Calculated properties

1. thermal ALD of CuAl2 on Al/Cu-terminated θ-CuAl2(101) from Cu(acac)2, then AlI3, then H2, doses: 10 Pa for 2 s then 100 Pa for 10 s then 100 Pa for 10 s, with 5 s purges, acac: acetylacetonate: a mean-field microkinetic model on r2SCAN+rVV10//rev-vdW-DF2 (worse than guessing on published processes) (remark: this model missed its lab check; growth from the precursor alone may be false; the precursor already loosens a ligand as it lands; the model has no sink for the precursor's carbon, so any that stays limits growth; saturation is unsure, as dense layers rebuild the surface; no growth of CuAl2, with solid Al2O3 favoured; that may be false, as this functional puts deposition too far uphill; not yet steady) net Al growth per cycle (400 °C) 0.00 atoms/nm², net Cu growth per cycle (400 °C) 0.00 atoms/nm²
2. thermal ALD of CuAl on Al/Cu-terminated η2-CuAl(001) (axes b < c < a) from Cu(hfac)(cod), then AlH(CH3)2, doses: 10 Pa for 2 s then 100 Pa for 10 s, with 5 s purges, cod: 1,5-cyclooctadiene, hfac: hexafluoroacetylacetonate: a mean-field microkinetic model on optB88-vdW//rev-vdW-DF2 (worse than guessing on published processes) (remark: this model missed its lab check; the precursor already loosens a ligand as it lands; the model has no sink for the precursor's carbon, so any that stays limits growth; some by-products' volatility is assumed; saturation is unsure, as dense layers rebuild the surface; the cycles deposit an excess of the co-reactant's metal, with solid Al2O3 favoured; the co-reactant alone keeps depositing its own metal) net Al growth per cycle (200 °C) 95 atoms/nm², net Cu growth per cycle (200 °C) 0.00 atoms/nm², net Al growth per cycle (300 °C) 9800 atoms/nm², net Cu growth per cycle (300 °C) 0.0053 atoms/nm², net Al growth per cycle (400 °C) 160000 atoms/nm², net Cu growth per cycle (400 °C) 0.00 atoms/nm²
3. thermal atomic layer deposition of NiAl on the Al-terminated NiAl(100) surface from NiCp(NO) followed by Al(CH<sub>3</sub>)<sub>3</sub>, doses: 10 Pa for 2 s then 100 Pa for 10 s, with 5 s purges: a mean-field microkinetic model on RPBE//rev-vdW-DF2 (worse than guessing on published processes) (remark: this model missed its lab check; growth from the precursor alone may be false; the precursor already loosens a ligand as it lands; the model has no sink for the precursor's carbon, so any that stays limits growth; saturation is unsure, as dense layers rebuild the surface; the cycles deposit an excess of the co-reactant's metal, with solid C favoured; the co-reactant alone keeps depositing its own metal; not yet steady) net Al growth per cycle (400 °C) 1.4 atoms/nm², net Ni growth per cycle (400 °C) 0.017 atoms/nm²
4. ZrAl<sub>3</sub> grown by thermal ALD on Al-terminated ZrAl<sub>3</sub>(110) in the D0_23 (ZrAl3-type) structure with the pulse sequence ZrCl<sub>4</sub> → Al(C<sub>2</sub>H<sub>5</sub>)<sub>3</sub>, doses: 10 Pa for 2 s then 100 Pa for 10 s, with 5 s purges: a mean-field microkinetic model on r2SCAN+rVV10//rev-vdW-DF2 (worse than guessing on published processes) (remark: this model missed its lab check; growth, off the film's composition, with solid C favoured; the amount may depend on the film's assumed reach; the co-reactant alone keeps depositing its own metal) net Al growth per cycle (400 °C) 36 atoms/nm², net Zr growth per cycle (400 °C) 4.2 atoms/nm²